Simulation summary

alpha-cristobalite SiO2 (101) surface carrying 4.9 × 10¹⁴ single silanols/cm², band of the symmetric C-H stretch of CH3 bonded to C (4 modes per cell) at the reacting site after the step O-SiMe3* + [AlMe2(OiPr)]2 → O-Al2Me3(OiPr)2* + SiMe4 (earlier: SiMe3(NMe2) binds at O-H and loses NMe2 as HNMe2), 1.6 nm² cell by r2SCAN+rVV10 (remark: not checked against measurements; the product may have lower forms) => IIR per cell (E ⊥ surface) 17 km/mol
aminated monoclinic HfO2(001) covered with bridging NH2 (3.8 per nm²) and bridging OH (3.8 per nm²), band of the symmetric N-H stretch of weakly hydrogen-bonded NH2 bonded to two Hf (2 modes per cell) at the reacting site after the step N-H* + HfCl4 → N-HfCl3* + HCl, 1.1 nm² cell by rev-vdW-DF2 (remark: not checked against measurements; the product may have lower forms) => IIR per cell (E ⊥ surface) 19 km/mol
Si3N4 (amorphous, surface NH2: 4.3 nm⁻², surface NH: 4.3 nm⁻²), band of the rock of NH2 bonded to Si (the higher in wavenumber of 2 such; one mode per cell) at the reacting site before the step N-H* + SiMe3(NMe2) → N-SiMe3* + HNMe2, 1.2 nm² cell by PBEsol (remark: not checked against measurements; one small patch, and a learned potential made the glass) => IIR per cell (E ⊥ surface) 6.4 km/mol
clean Mo(110), band of the symmetric Mo-Cl stretch of Cl bonded to three Mo (mixed with the symmetric W-Cl stretch of Cl bonded to Mo and W; one mode per cell) at the reacting site before the step WCl4* → WCl3* + Cl* (earlier: WCl5 dissociates at its bond to Cl), 1.1 nm² cell by r2SCAN+rVV10 (remark: not checked against measurements) => IIR per cell (E ⊥ surface) 3.2 km/mol
otherwise hydrogen-terminated Si(110) surface, band of the Ge-P stretch of PH2 bonded to Ge (one mode per cell) at the reacting site after the step PH3(g) → PH2* + H* (at two bonded surface atoms (bare Ge and bare Ge)), 1.3 nm² cell by r2SCAN+rVV10 (remark: not checked against measurements; the product may have lower forms) => IIR per cell (E ⊥ surface) 0.8 km/mol
clean Ru(0001), band of the rock of CH3 bonded to In (the lower in wavenumber of 2 such; 3 modes per cell) at the reacting site after the step InMe3 → InMe2* + Me*, 1.0 nm² cell by r2SCAN+rVV10 (remark: not checked against measurements; the product may have lower forms) => IIR per cell (E ⊥ surface) 0.2 km/mol
a-InGaZnO4 (6.9 OH/nm²), band of the bend of OH bonded to Ga and In (one mode per cell) at the reacting site after the step O-H* + O-HfCl3* → (O)2HfCl2* + HCl (earlier: HfCl4 binds at O-H and loses Cl as HCl), 1.2 nm² cell by PBEsol (remark: not checked against measurements; one small patch, and a learned potential made the glass; the product may have lower forms) => IIR per cell (E ⊥ surface) 24 km/mol